Calculated properties

formula & symmetry & case & method & remark & conduction-band effective mass [m₀] \\
\hline
LuLaN$_{2}$ & #166 & - & MS0 & - & 0.19 \\
AgTlSnCl6 & P312 & - & optB88-vdW & - & 1.16 \\
Cd$_{4}$HgS$_{5}$ & #119 & - & r²SCAN & - & 0.13 \\
Cd$_{4}$ZnHgSe$_{6}$ & #8 & - & r²SCAN & - & 0.07 \\
Sc$_{6}$InN$_{7}$ & #148 & - & r²SCAN+rVV10 & - & 0.38 \\
InNbF$_{6}$ & #225 & - & GGA-PBEsol & doubtful & 6.19 \\
LaSbO4 & I41/a & - & r²SCAN & - & 0.48 \\
RbNaTa$_{2}$O$_{6}$ & #225 & - & r²SCAN & - & 0.42 \\
Ca$_{2}$SnSe$_{2}$S & #44 & - & GGA-PBEsol & doubtful & 0.15 \\
Fr$_{2}$Li$_{2}$Hg$_{2}$TeSe$_{3}$ & #5 & - & r²SCAN+D3(BJ) & - & 0.15 \\
Rb$_{4}$Li$_{4}$Te$_{3}$Se & #107 & - & GGA-PBEsol & - & 0.24 \\
K$_{2}$SrPb$_{2}$Se$_{4}$ & #12 & - & r²SCAN & - & 0.32 \\
Mg$_{2}$Cd$_{3}$SeS$_{4}$ & #8 & - & r²SCAN & - & 0.21 \\
Ca2IrH5 & I4mm & - & LDA & - & 0.63 \\
cubic perovskite CsHgF$_{3}$ & - & -1.2% biaxial strain in the (111) plane & LDA & - & 0.32 \\
OsBiSb & #31 & - & r²SCAN & doubtful & 0.71 \\